First-principles data

With LDA, we obtain for Ba2HgMoO6 [Fm-3m] an optical constant k at λ = 193 nm of 0.973.